Simulation summary

compound	symmetry	system	method	result
Ga3Al3B2P8	R3m, #160	-	r2SCAN+D3(BJ)	formation energy from the elements -0.4 eV/atom
Zr2AuAl2	P4/mbm	(100) surface, 16.4 Å film	r2SCAN meta-GGA	calculated VBM–CBM gap 0.0 eV